Computed values

Task: estimate the PBE result for Sc2NiSi2 in Immm.
Answer: E_form -0.81 eV per atom

Task: estimate the r2SCAN+rVV10 result for (CNCl)2(C2Cl4) in P-1, #2.
Answer: E_form 0.10 eV per atom

Q: What does r2SCAN give for NaBC2 in C2?
A: The calculated energy gap is 0.00 eV.

Task: estimate the r2SCAN result for Cu4AsO8 in R3m.
Answer: E_form -0.74 eV per atom

Q: What does r2SCAN+U give for Fe4O5 in Cmcm, #63 (remark: the magnetic order is undecided)?
A: The maximum atomic magnetic moment μ_max is 3.89 μB.

Q: What does r2SCAN+U give for Sr2CoTcO6 in P-1, #2?
A: The cell volume per atom is 12.2 Å^3/atom.

Task: estimate the HSE06 result for CeHgV2O8 in I-4m2, #119.
Answer: calculated energy gap 3.17 eV

Q: What does PBE give for KBBr4 in Cmcm?
A: The cell volume per atom is 36.8 Å^3/atom.